First-principles data

gaseous Al(NH2), name: amidoaluminium
functional: binary-encounter-Bethe (BEB) theory on G0W0 levels//ωB97X-D3(BJ)
remark: not checked against measurements
total EI cross section (70 eV): 6.59 Å²
total EI cross section (100 eV): 6.10 Å²
total EI cross section (200 eV): 4.55 Å²
total EI cross section (500 eV): 2.55 Å²
total EI cross section (1000 eV): 1.52 Å²

gaseous Ni(PF3)4, name: tetrakis(trifluorophosphine)nickel
functional: binary-encounter-Bethe (BEB) theory on G0W0 levels//ωB97X-D3(BJ)
remark: not checked against measurements
total EI cross section (70 eV): 24.8 Å²
total EI cross section (100 eV): 26.7 Å²
total EI cross section (200 eV): 24.8 Å²
total EI cross section (500 eV): 16.7 Å²
total EI cross section (1000 eV): 10.7 Å²

gaseous MgEt2, name: diethylmagnesium
functional: binary-encounter-Bethe (BEB) theory on G0W0 levels//ωB97X-D3(BJ)
remark: not checked against measurements
total EI cross section (70 eV): 16.3 Å²
total EI cross section (100 eV): 15.4 Å²
total EI cross section (200 eV): 11.7 Å²
total EI cross section (500 eV): 6.64 Å²
total EI cross section (1000 eV): 3.97 Å²

gaseous MoClBr4, name: tetrabromochloromolybdenum
functional: binary-encounter-Bethe (BEB) theory on G0W0 levels//ωB97X-D3(BJ)
remark: not checked against measurements
total EI cross section (70 eV): 25.8 Å²
total EI cross section (100 eV): 24.2 Å²
total EI cross section (200 eV): 18.2 Å²
total EI cross section (500 eV): 10.3 Å²
total EI cross section (1000 eV): 6.12 Å²

gaseous BCl2(hmds), name: (bis(trimethylsilyl)amino)dichloroborane
functional: binary-encounter-Bethe (BEB) theory on G0W0 levels//ωB97X-D3(BJ)
remark: not checked against measurements
total EI cross section (70 eV): 36.4 Å²
total EI cross section (100 eV): 34.9 Å²
total EI cross section (200 eV): 27.0 Å²
total EI cross section (500 eV): 15.5 Å²
total EI cross section (1000 eV): 9.29 Å²

gaseous Ru(allyl)Cl(CO)2, name: (allyl)dicarbonylchlororuthenium
functional: binary-encounter-Bethe (BEB) theory on G0W0 levels//ωB97X-D3(BJ)
remark: not checked against measurements
total EI cross section (70 eV): 23.4 Å²
total EI cross section (100 eV): 23.0 Å²
total EI cross section (200 eV): 18.6 Å²
total EI cross section (500 eV): 11.1 Å²
total EI cross section (1000 eV): 6.78 Å²

gaseous AuMe2, name: dimethylgold
functional: binary-encounter-Bethe (BEB) theory on G0W0 levels//ωB97X-D3(BJ)
remark: not checked against measurements
total EI cross section (70 eV): 13.8 Å²
total EI cross section (100 eV): 13.4 Å²
total EI cross section (200 eV): 10.7 Å²
total EI cross section (500 eV): 6.33 Å²
total EI cross section (1000 eV): 3.85 Å²

gaseous P(NH2)3, name: triaminophosphine
functional: binary-encounter-Bethe (BEB) theory on G0W0 levels//ωB97X-D3(BJ)
remark: not checked against measurements
total EI cross section (70 eV): 12.2 Å²
total EI cross section (100 eV): 11.9 Å²
total EI cross section (200 eV): 9.39 Å²
total EI cross section (500 eV): 5.49 Å²
total EI cross section (1000 eV): 3.32 Å²

gaseous MeC≡CMe, name: 2-butyne
functional: binary-encounter-Bethe (BEB) theory on G0W0 levels//ωB97X-D3(BJ)
remark: not checked against measurements
total EI cross section (70 eV): 10.4 Å²
total EI cross section (100 eV): 10.0 Å²
total EI cross section (200 eV): 7.85 Å²
total EI cross section (500 eV): 4.56 Å²
total EI cross section (1000 eV): 2.76 Å²

gaseous PH(NHMe)2, name: bis(methylamino)phosphine
functional: binary-encounter-Bethe (BEB) theory on G0W0 levels//ωB97X-D3(BJ)
remark: not checked against measurements
total EI cross section (70 eV): 15.6 Å²
total EI cross section (100 eV): 15.0 Å²
total EI cross section (200 eV): 11.7 Å²
total EI cross section (500 eV): 6.81 Å²
total EI cross section (1000 eV): 4.10 Å²

gaseous PtI4, name: platinum tetraiodide
functional: binary-encounter-Bethe (BEB) theory on G0W0 levels//ωB97X-D3(BJ)
remark: not checked against measurements
total EI cross section (70 eV): 28.6 Å²
total EI cross section (100 eV): 26.4 Å²
total EI cross section (200 eV): 19.4 Å²
total EI cross section (500 eV): 10.8 Å²
total EI cross section (1000 eV): 6.42 Å²

gaseous SbCl2(NiPr2), name: dichloro(diisopropylamido)antimony
functional: binary-encounter-Bethe (BEB) theory on G0W0 levels//ωB97X-D3(BJ)
remark: not checked against measurements
total EI cross section (70 eV): 31.2 Å²
total EI cross section (100 eV): 29.9 Å²
total EI cross section (200 eV): 23.2 Å²
total EI cross section (500 eV): 13.3 Å²
total EI cross section (1000 eV): 8.01 Å²

gaseous WHEt5, name: pentaethylhydridotungsten
functional: binary-encounter-Bethe (BEB) theory on Hartree-Fock orbitals with an ωB97M-V threshold
remark: not checked against measurements
total EI cross section (70 eV): 33.9 Å²
total EI cross section (100 eV): 32.9 Å²
total EI cross section (200 eV): 25.9 Å²
total EI cross section (500 eV): 15.0 Å²
total EI cross section (1000 eV): 9.09 Å²

gaseous PhEt, name: ethylbenzene
functional: binary-encounter-Bethe (BEB) theory on G0W0 levels//ωB97X-D3(BJ)
remark: not checked against measurements
total EI cross section (70 eV): 20.1 Å²
total EI cross section (100 eV): 19.5 Å²
total EI cross section (200 eV): 15.3 Å²
total EI cross section (500 eV): 8.88 Å²
total EI cross section (1000 eV): 5.36 Å²

gaseous GaMe2I, name: iododimethylgallium
functional: binary-encounter-Bethe (BEB) theory on G0W0 levels//ωB97X-D3(BJ)
remark: not checked against measurements
total EI cross section (70 eV): 15.1 Å²
total EI cross section (100 eV): 14.3 Å²
total EI cross section (200 eV): 11.1 Å²
total EI cross section (500 eV): 6.52 Å²
total EI cross section (1000 eV): 4.01 Å²

gaseous SeCl(NEtMe), name: chloro(ethylmethylamido)selenium
functional: binary-encounter-Bethe (BEB) theory on G0W0 levels//ωB97X-D3(BJ)
remark: not checked against measurements
total EI cross section (70 eV): 19.1 Å²
total EI cross section (100 eV): 18.3 Å²
total EI cross section (200 eV): 14.2 Å²
total EI cross section (500 eV): 8.14 Å²
total EI cross section (1000 eV): 4.89 Å²

gaseous OsF3, name: osmium trifluoride
functional: binary-encounter-Bethe (BEB) theory on G0W0 levels//ωB97X-D3(BJ)
remark: not checked against measurements
total EI cross section (70 eV): 8.46 Å²
total EI cross section (100 eV): 8.82 Å²
total EI cross section (200 eV): 7.85 Å²
total EI cross section (500 eV): 5.08 Å²
total EI cross section (1000 eV): 3.21 Å²

gaseous AlMe2(SiMe3), name: dimethyl(trimethylsilyl)aluminium
functional: binary-encounter-Bethe (BEB) theory on G0W0 levels//ωB97X-D3(BJ)
remark: not checked against measurements
total EI cross section (70 eV): 23.8 Å²
total EI cross section (100 eV): 22.5 Å²
total EI cross section (200 eV): 17.1 Å²
total EI cross section (500 eV): 9.69 Å²
total EI cross section (1000 eV): 5.79 Å²

gaseous VOCl, name: chlorooxovanadium
functional: binary-encounter-Bethe (BEB) theory on G0W0 levels//ωB97X-D3(BJ)
remark: not checked against measurements
total EI cross section (70 eV): 8.90 Å²
total EI cross section (100 eV): 8.82 Å²
total EI cross section (200 eV): 7.28 Å²
total EI cross section (500 eV): 4.44 Å²
total EI cross section (1000 eV): 2.74 Å²